Al1 Ba1 Ca1 O6 Ru1 (space group F-43m, cubic) by LDA (remark: not the ground state; doubtful: the cell and its end members may not have kept one structure) → Ba<sub>2</sub>RuAlO<sub>6</sub>–Ca<sub>2</sub>RuAlO<sub>6</sub> mixing energy (Fm-3m endmembers as reference) 26.52 meV per atom